At the DFT-HSE06 level, fluorite-type magnesium fluoride (Fm-3m, no. 225) shows a calculated VBM–CBM gap of 8.65 eV. In experiments on MgF2 (P42/mnm), the optical gap is 11.8 eV (single crystal).